Simulation summary

We ran transition-state theory on HSE06-D3(BJ)//r²SCAN+rVV10 on the reaction O-H* + Ru(cymene)(chd) → O-Ru(cymene)(chd·H)* (Ru(cymene)(chd) = (1,3-cyclohexadiene)(p-cymene)ruthenium) on β-Si3N4(0001) with 6.0 OH/nm² and 6.0 NH/nm² (1.50 nm² cell, gas at 10 Pa) (remark: r2SCAN+rVV10 missed its lab check on sticking probabilities; a lower path may exist; the product can fall back, so it assumes a further step that takes 1 s; the slab has a lower form) and found that its log10(r_net / s⁻¹) per site at 150 °C, competing reactions neglected is -14.0, its log10(r_net / s⁻¹) per site at 250 °C, competing reactions neglected is -14.5, its log10(r_net / s⁻¹) per site at 350 °C, competing reactions neglected is -14.8 and its log10(r_net / s⁻¹) per site at 450 °C, competing reactions neglected is -15.0.